compound & space group & system & functional & remark & result \\
\hline
RbBrF2 & R-3m & (11-20) surface plane, film thickness 6.8 Å & GGA-PBEsol & - & calculated band gap 2.79 eV \\
V3Co & Pm-3n & palladium incorporated on the cobalt sublattice (Pd(Co)), 1-in-8 replacement & BEEF-vdW & - & substitutional energy 0.40 eV \\
MgTiN2 & Pnma & - & optB88-vdW & doubtful: it includes the strain energy of another functional's geometry & formation energy from the elements -1.76 eV atom⁻¹ \\
Fe3CoPt2Ni6 & Pm & - & r²SCAN+rVV10 & - & net magnetic moment μ 1.32 μB/atom \\